Simulation summary

Compound & Symmetry & Case & Functional & Remark & Mean magnitude of the group velocity on the Fermi surface [10⁵ m/s] \\
\hline
Ag$_2$In & R3m, rhombohedral & - & r2SCAN+D3(BJ)-ATM & doubtful & 10.29 \\
indium & Cmcm, orthorhombic & - & DFT (PBEsol) & doubtful & 13.44 \\
Sc$_2$RuIr & P4/mmm, tetragonal & in the unit cell of Sc$_2$RuNi & LDA (VWN) & - & 6.639 \\
Au$_3$Ge & Pm$\bar{3}$m, cubic & - & rSCAN & doubtful & 9.845 \\
V$_2$CuSi & P4/mmm, tetragonal & - & HISS & doubtful & 5.069 \\
Ni2CuGa & P4/mmm & - & HSEsol & doubtful & 5.843 \\
Mg$_2$PtZn & P4/mmm, tetragonal & - & DFT (LDA) & doubtful & 10.49 \\
beta-zirconium monosilicide & - & - & WC & doubtful & 4.723 \\
NiAs-type scandium monotelluride & - & +3% axial strain along [11$\bar{2}$0] at fixed cross-section & optB86b-vdW & doubtful & 2.633 \\
Sr$_2$Ag & I4/mmm, tetragonal & - & DFT (LDA) & - & 4.130 \\
Sc$_2$AuIn & P4/mmm, tetragonal & - & DFT (PBEsol) & doubtful & 3.179 \\
Sc$_2$RuIn & P4/mmm, tetragonal & - & DFT (r2SCAN) & doubtful & 6.031 \\
HfTi2Zn & P4/mmm & - & DFT (LDA) & doubtful & 2.123 \\
Au$_2$TiAl & P4/mmm, tetragonal & - & optB86b-vdW & doubtful & 4.643 \\
TiRhPtAl & I$\bar{4}$m2, tetragonal & in the unit cell of TiCoPtAl & r2SCAN-L & - & 3.102 \\
TaPd$_2$Zn & P4/mmm, tetragonal & - & r2SCAN+rVV10 & doubtful & 5.782 \\